DFT results

yttrium scandium carbide (Y2ScC) in C2/c, No. 15 by DFT (r2SCAN) => enthalpy of formation -0.30 eV atom⁻¹
yttrium nickel germanide (Y6NiGe2) in P-62m, No. 189 by DFT (r2SCAN) => enthalpy of formation -0.55 eV atom⁻¹
rubidium copper oxide (RbCuO2) in Cmcm, No. 63 by DFT-LDA (remark: doubtful: it includes the strain energy of another functional's geometry) => enthalpy of formation -1.14 eV atom⁻¹
intermetallic SrIrZnSn in R3m, No. 160 by r²SCAN+SOC => enthalpy of formation -0.45 eV atom⁻¹